First-principles data

Crystal & Symmetry & System & Theory & Remark & Result \\
\hline
intermetallic ScFeAl$_2$ & #123 & (110) surface plane, 6.2 Å thick layer & r2SCAN+rVV10 & doubtful & spin polarisation of the electronic states near the Fermi level -6.59 % \\
Ni2In3 & P-3m1 & Mn substituting for In (11-fold site), 1 in 18 & HSE06 & - & spin polarisation of the electronic states near the Fermi level -0.46 %; total magnetic moment per cell 4.554 μ_B; max. atomic spin moment m$_s$ 4.409 μ_B \\
yttrium cobalt germanide (Y$_2$Co$_3$Ge) & #194 & (10$\bar{1}$0) surface plane, 4.5 Å thick layer & r²SCAN & doubtful & spin polarisation of the electronic states near the Fermi level -23.04 % \\
TiTaMnIr & F-43m & (110) surface, 4.3 Å film & rMS-RPBEl & doubtful & spin polarisation of the electronic states near the Fermi level -21.68 %; max. atomic spin moment m$_s$ 1.749 μ_B \\